DFT results

harmonic transition-state theory on r2SCAN+rVV10//rev-vdW-DF2 run on the reaction BHN(CH3)2* → N(CH3)2* + BH* on W(110) (remark: the same calculation in rev-vdW-DF2 missed its lab check on barriers) finished: log10 of the forward rate constant in s⁻¹ at 200 °C = -0.2, log10 of the forward rate constant in s⁻¹ at 300 °C = 2.1, log10 of the forward rate constant in s⁻¹ at 400 °C = 3.8, log10 of the reverse reaction rate per site in s⁻¹ at unit coverages and 300 °C = 3.9
harmonic transition-state theory on optB88-vdW//rev-vdW-DF2 run on dissociation of adsorbed CHNH into adsorbed CNH and H on Cu(111) (remark: the same calculation in rev-vdW-DF2 missed its lab check on barriers) finished: log10 of the forward rate constant in s⁻¹ at 200 °C = 4.7, log10 of the forward rate constant in s⁻¹ at 300 °C = 6.3, log10 of the forward rate constant in s⁻¹ at 400 °C = 7.5, log10 of the reverse reaction rate per site in s⁻¹ at unit coverages and 300 °C = 5.6
harmonic transition-state theory on RPBE//rev-vdW-DF2 run on CH₂CCHC* + O* -> CHCCHC* + OH* on Ru (0001) finished: lg(k_f/s⁻¹) at 200 °C, site-normalised, unit coverages = -2.4, lg(k_f/s⁻¹) at 300 °C, site-normalised, unit coverages = 0.4, lg(k_f/s⁻¹) at 400 °C, site-normalised, unit coverages = 2.3, log10 of the reverse reaction rate per site in s⁻¹ at unit coverages and 300 °C = 3.7
harmonic transition-state theory on RPBE//rev-vdW-DF2 run on the reaction (Cp)* → cyclo[CCHCHCHCH]* + H* on Al-terminated Al3Ti(110) finished: log10 of the forward rate constant in s⁻¹ at 200 °C = 1.5, log10 of the forward rate constant in s⁻¹ at 300 °C = 3.4, log10 of the forward rate constant in s⁻¹ at 400 °C = 4.8, log10 of the reverse reaction rate per site in s⁻¹ at unit coverages and 300 °C = 8.7
harmonic transition-state theory on rev-vdW-DF2 run on the reaction Al(CH3CH(CH2)CH3)Cl* → AlCl* + CH3CH(CH2)CH3* on Al/Sc-terminated Al3Sc(111) (remark: this method missed its lab check on barriers) finished: log10 of the forward rate constant in s⁻¹ at 200 °C = 0.6, log10 of the forward rate constant in s⁻¹ at 300 °C = 2.8, log10 of the forward rate constant in s⁻¹ at 400 °C = 4.3, log10 of the reverse reaction rate per site in s⁻¹ at unit coverages and 300 °C = 6.1
harmonic transition-state theory on rev-vdW-DF2 run on breakdown of Al(CH₃)I₂ already adsorbed on Al-terminated θ-CuAl₂(001) into co-products AlI₂* and CH₃* (remark: this method missed its lab check on barriers) finished: log10 of the forward rate constant in s⁻¹ at 200 °C = 4.9, log10 of the forward rate constant in s⁻¹ at 300 °C = 6.2, log10 of the forward rate constant in s⁻¹ at 400 °C = 7.1, log10 of the reverse reaction rate per site in s⁻¹ at unit coverages and 300 °C = 6.9, log10 γ at 300 °C, γ = reaction probability per gas-surface collision = 0.0
harmonic transition-state theory on rev-vdW-DF2 run on reaction Al(CH3CH(CH2)CH3)2* + Co(tmeda)Cl2* → Al(CH3CH(CH2)CH3)2Cl* + Co(tmeda)Cl* on Al/Co-terminated CoAl(110), tmeda: tetramethylethylenediamine (remark: this method missed its lab check on barriers; close to its periodic image, so may depend on the cell's size; no saddle, as the path falls straight to the products) finished: lg(k_f/s⁻¹) at 200 °C, site-normalised, unit coverages = 13.0, lg(k_f/s⁻¹) at 300 °C, site-normalised, unit coverages = 13.1, lg(k_f/s⁻¹) at 400 °C, site-normalised, unit coverages = 13.1, log10 of the reverse reaction rate per site in s⁻¹ at unit coverages and 300 °C = 7.5
harmonic transition-state theory on r2SCAN+rVV10//rev-vdW-DF2 run on dissociation of adsorbed AlHI into adsorbed AlH and an adsorbed I atom on Al-terminated γ-TiAl(110) (remark: the same calculation in rev-vdW-DF2 missed its lab check on barriers; the slab's lower magnetic state isn't used) finished: log10 of the forward rate constant in s⁻¹ at 200 °C = 10.8, log10 of the forward rate constant in s⁻¹ at 300 °C = 11.1, log10 of the forward rate constant in s⁻¹ at 400 °C = 11.4, log10 of the reverse reaction rate per site in s⁻¹ at unit coverages and 300 °C = 11.6